DFT results

mercury cadmium selenide (HgCdSe2) [P3m1, no. 156], using the HgMgSe2 cell parameters
functional: r²SCAN
computed energy gap: 0.2 eV

yttrium scandium indium nitride (Y6ScInN8) [P2/m, no. 10], ε_biax = +1% in the (001) plane
functional: optB88-vdW
computed lowest direct band-gap energy E_dir: 0.508 eV